First-principles data

| Compound | Case | Functional | out-of-plane kinetic energy of the carbon atom at 2.73 fs [eV] | out-of-plane kinetic energy of the carbon atom at 5.81 fs [eV] | out-of-plane kinetic energy of the carbon atom at 8.79 fs [eV] | out-of-plane kinetic energy of the carbon atom at 13.24 fs [eV] | out-of-plane kinetic energy of the carbon atom at 18.89 fs [eV] | out-of-plane kinetic energy of the carbon atom at 27.67 fs [eV] |
|---|---|---|---|---|---|---|---|---|
| diamond(111), with one H on each top C atom | recoil ejection of C from the surface, kick along the outward normal to the C atom, which has 4 C-C bonds to the surface and lies 1.59 Å below the highest atom, 0.88 nm² cell at 0 K, one trajectory after a recoil of 25.55 eV | r2SCAN molecular dynamics | 21.59 | 16.24 | 11.21 | 6.88 | 3.22 | 1.23 |